crystal  space group  case  functional  remark  lowest Γ-point phonon frequency excluding acoustic modes (imaginary reported as negative) [1/cm]
AgAl2IS3  Cm  -  PET-OMat-S (machine-learned potential)  -  27.70
intermetallic CaPt2AlGa  P4/nmm  -  r²SCAN  -  53.32
C2H8N4O3  P21/c  -  r2SCAN+D3(BJ)  -  51.09
intermetallic MnCu2Ga  P4/mmm  -  PBEsol  not the ground state; doubtful: it relaxed to a cell whose proportions differ from the given one's by over 8%  155.7
rubidium lithium manganese hydride Rb2LiMnH6  P-3m1  -  PBEsol  -  58.96
C9H9ClO3  P21  at 0.5 gigapascals  r2SCAN+D3(BJ)  -  21.78
cesium lithium selenide CsLiSe  Cmcm  -  PBEsol  -  -87.50
intermetallic SrCd2Pt  Cmcm  -  PBEsol  -  54.40
indium tin iodide In2SnI6  R3  -  SevenNet-0+D3(BJ) (machine-learned potential)  -  23.52
BrF6Li  R-3m  -  SevenNet-l3i5 (machine-learned potential)  -  -233.2
intermetallic Sc4Ag2CuAl  R-3m  -  HSE03  -  65.74
niobium cobalt germanide Nb3Co4Ge4  Immm  -  PBEsol  -  73.21
intermetallic Nb3Mn5Co3Al  P3m1  -  PBEsol  -  111.2
hexagonal La2O2S  P-3m1  under biaxial strain of +1.5% in the (0001) plane  MACE-MPA-0 (machine-learned potential)  -  84.23
CdMnS2  R3m  -  PBEsol  not the ground state  48.94
C10H6N2O4  P-1  at 1.5 gigapascals  rVV10  -  57.09
TaPt2Al2Ge  I4/mmm  -  HSE06  -  -62.78
Al7As3P2Sb2  R3m  -  PET-MAD-S 1.6+D3(BJ) (machine-learned potential)  -  36.41
KTlRuF6  F-43m  -  SevenNet-l3i5 (machine-learned potential)  -  -75.94
BaLa2Se3  P-3m1  -  r²SCAN  -  73.02
Ba2Cl2PTl  P-6m2  ε_[1-100] = -2.25%, uniaxial  PBEsol  -  26.40
lanthanum thallium selenide LaTlSe2  R-3m  -  PET-OMat-S (machine-learned potential)  -  38.34
magnesium gallium nitride Mg4Ga2N  I41/amd  -  PET-MAD-S 1.6 (machine-learned potential)  -  82.44
nickel zinc arsenide NiZnAs  P4/nmm  -  PET-OMat-S (machine-learned potential)  -  91.44
C22H12N2O2S  P-1  at 2 gigapascals  r2SCAN+D3(BJ)  -  48.18
zirconium platinum silicide Zr3Pt2Si4  C2/m  -  PET-OMat-S (machine-learned potential)  -  75.48
C6HBr2N3O6  C2  -  rVV10  -  48.47
Al5AsSe4  Immm  -  MACE-MPA-0 (machine-learned potential)  -  66.92
intermetallic KLiTlBi  R3m  -  PET-OMAD-S (machine-learned potential)  -  72.68
Cu2PbSeS2  Cc  -  PET-OMAD-S (machine-learned potential)  -  34.04
Ge2IrPd3Si2  P4mm  -  PET-OMat-S (machine-learned potential)  -  70.86
InCuSb  F-43m  -  SevenNet-0 (machine-learned potential)  -  64.73